Computed values

aniline adsorbed on Ir(111), with a quarter layer of O in fcc hollows (2×2) (adsorbed as the whole molecule, 0.98 per square nanometre) was studied in rev-vdW-DF2 (remark: a bond of the surface opens), where its shortest bond from adsorbate C to surface Ir equals 2.15 Å.